Simulation summary

When one impact of a neutral 25 eV Ne atom on a-SiO2 (free OH areal density 1.4 nm⁻²) (incident along the normal, aimed at a point 0.1 Å from the highest Si atom, on a line that passes 1.28 Å from O at the top and 1.96 Å from H 0.1 Å above the top, slab at 0 K) is calculated with r2SCAN molecular dynamics (remark: not checked against measurements; the total energy wasn't well conserved; one trajectory, not a mean; a learned potential made the glass), the kinetic energy of the scattered Ne is 7.78 eV and the percentage of initial kinetic energy retained by the reflected neon is 31.1 %.